Computed values

formula & space group & system & functional & result \\
\hline
Hg7PbTl24Br40 & I-4m2 & - & HSEsol & computed band gap with SOC 2.46 eV; ρ_calc 7.02 g/cm^3; energy above the convex hull of competing phases 28 meV per atom \\
InSb2S4I & C2/m & temperature: 300, carriers: holes, doping: 19 & r2SCAN's bands with HSE06+D3's correction to the gap (with spin-orbit coupling) & computed band gap with SOC 1.97 eV \\
GaBi25O39 & P1 & - & DFT-HSE06 & computed band gap with SOC 3.15 eV \\
AlIn15Sc16O48 & R3 & - & r2SCANh & computed band gap with SOC 4.88 eV; ρ_calc 5.61 g/cm^3; energy above the convex hull of competing phases 46 meV per atom \\
CdMg7Ge8As12P4 & P1 & - & r2SCANh & computed band gap with SOC 1.80 eV; ρ_calc 4.10 g/cm^3; energy above the convex hull of competing phases 10 meV per atom \\
In7AlAs8 & F-43m & - & DFT-HSE06 & computed band gap with SOC 0.50 eV; ρ_calc 5.36 g/cm^3; energy above the convex hull of competing phases 9 meV per atom \\
TiSn7O16 & Immm & - & DFT-HSE06 & computed band gap with SOC 3.48 eV; ρ_calc 6.65 g/cm^3; energy above the convex hull of competing phases 17 meV per atom \\
InZn16Ag7B8O32 & I-42m & - & r2SCANh & computed band gap with SOC 1.28 eV; ρ_calc 6.27 g/cm^3; energy above the convex hull of competing phases 115 meV per atom \\
Nb7Li24SbO32 & R3m & - & DFT-HSE06 & computed band gap with SOC 5.66 eV; ρ_calc 4.07 g/cm^3; energy above the convex hull of competing phases 2 meV per atom \\